Calculated properties

| compound | space group | system | theory | remark | result |
|---|---|---|---|---|---|
| ScCuMnGe2 | I-4m2 | - | DFT-PBEsol | without LO-TO splitting | maximum zone-center phonon frequency (no LO-TO splitting) 281 cm-1 |
| Cs2TaOCl5 | I4mm | - | DFT-r2SCAN | without LO-TO splitting | maximum zone-center phonon frequency (no LO-TO splitting) 924 cm-1 |
| SrH2CdO2Cl2 | P3m1 | - | DFT-PBEsol | - | static dielectric constant κ 8.8 |
| Mg3Nb2O8 | C2/m | - | MACE-MPA-0 (machine-learned potential) | without LO-TO splitting | maximum zone-center phonon frequency (no LO-TO splitting) 792 cm-1 |
| PdNi2Al | P4/mmm | at 2.5 GPa | HSE12 | doubtful: the cell isn't fully relaxed | calculated band gap Eg 0.00 eV |
| In4GaAl3As8 | P-4m2 | - | DFT-PBEsol | - | frequency of the lowest Γ-point optical mode (negative values denote imaginary frequencies) 35.41 cm-1; direction-averaged lattice contribution to the thermal conductivity at 300 K 15.10 W/mK; κL (⊥ c, 300 K) 17.25 W/mK; c-axis lattice thermal conductivity at 300 K 10.79 W/mK; average lattice thermal conductivity of the isotopically pure crystal at 300 K 15.13 W/mK |
| SrTiF6 | Fm-3m | - | LAK | - | calculated lowest direct band-gap energy E_dir 5.612 eV |
| MgZn6Te7 | R3m | - | DFT-r2SCAN | - | calculated band gap Eg 1.81 eV |